We ran PET-OMat-S (machine-learned potential) on InSbSTe2 [#160] and found that its formation enthalpy is 0.0 eV per atom. We ran MACE-MPA-0 (machine-learned potential) on IrCoNiAl3 [#156] and found that its formation enthalpy is -0.7 eV per atom. When ordered Ba0.5Sr0.5Hf0.5Ti0.5O3 [#47] is calculated with MACE-MPA-0+D3(BJ) (machine-learned potential), the formation enthalpy is -3.5 eV per atom. We ran PET-OMat-S (machine-learned potential) on HgMnTe2 [#115] (remark: not the ground state) and found that its formation enthalpy is -0.1 eV per atom. When WCo7 [#25] is calculated with MACE-MPA-0 (machine-learned potential), the formation enthalpy is 0.1 eV per atom. When WZrS2Te2 [P-6m2] is calculated with r2SCAN+D3(BJ), the formation enthalpy is -0.9 eV per atom. When TiIrCo2 [#123] is calculated with LDA, the formation enthalpy is -0.5 eV per atom. We ran rev-vdW-DF2 on SnZnTe2 [#187] and found that its formation enthalpy is -0.2 eV per atom.